We ran r²SCANh on Pb6BiCuTi16O40 (space group P1) and found that its mean atomic volume is 13.6 Å³ per atom. We ran PBE0 on Ca18Mg5PtO24 (space group P-1) and found that its enthalpy of formation is -2.78 eV atom⁻¹. We ran r2SCAN on GaTi21O11 (space group R3m) and found that its mean atomic volume is 12.2 Å³ per atom. When Mg32CrV7O40 (space group P2/m) is calculated with r²SCANh, the mean atomic volume is 9.4 Å³ per atom. We ran r2SCAN on Ti10O19 (space group P-1) and found that its maximum atomic magnetic moment μ_max is 0.31 μB, its net magnetization is 0.02 T, its magnitude of the spin polarization at the Fermi level is 14 % and its energy of the lowest non-ferromagnetic order relative to the ferromagnetic state is 36 meV per magnetic atom. When Sr8O7(O2) (space group Pmma) is calculated with r2SCAN, the enthalpy of formation is -2.80 eV atom⁻¹. When Co2TiGa (space group Fm-3m) is calculated with r2SCAN, the magnetic moment per atom is 0.00 μB/atom. In the lab, Co2TiGa (Fm-3m) shows a saturation moment per atom of 0.2 μB (L2_1). We ran GW (G₀W₀@r²SCAN) on AlSi4C4N (space group Cmc21) and found that its theoretical energy band gap is 3.83 eV. We ran r2SCAN on SrInGe4N7(11-20) (space group P63mc) and found that its ionization potential is 5.75 eV. We ran r²SCAN+rVV10 on Zn2Sb(BO3)3 (space group C2/c) and found that its mean atomic volume is 9.4 Å³ per atom. When Cu2VO3 (space group Pccm) is calculated with r²SCAN+U (remark: the magnetic order is undecided), the maximum atomic magnetic moment μ_max is 0.79 μB, the net magnetization is 0.14 T and the energy of the lowest non-ferromagnetic order relative to the ferromagnetic state is 0.2 meV per magnetic atom. When Li6Bi7Te14(0001) (space group P-3m1) is calculated with r²SCAN+rVV10, the vacuum work function is 5.65 eV.